Task: estimate the GGA-PBEsol result for Cl at the Σ5 (210)[001] symmetric tilt grain boundary in bcc W (one solute atom per 0.90 nm²) (remark: the same calculation in r2SCAN missed its lab check).
Answer: segregation energy from a substitutional site in bulk W (negative if bound) (most stable site) -2.93 eV

Task: estimate the PBEsol ΔSCF on r²SCAN+rVV10 geometries result for a C atom (in C3H6O2; bonded to 3 H and C) of reacted EtCOOH (turned into C4H9O2 (with CH3 from the slab, on Si)) on amorphous SiO₂ terminated with 2.1 OSiMe3 and 2.1 OH per nm² (coverage 0.69 per nm²) (remark: not checked against measurements; one small patch, and a learned potential made the glass; the surface is metastable, as it has a lower form; other products may be lower).
Answer: core-level C 1s binding-energy shift (relative to C bonded to 3 H and C in gaseous EtCOOH) -1.26 eV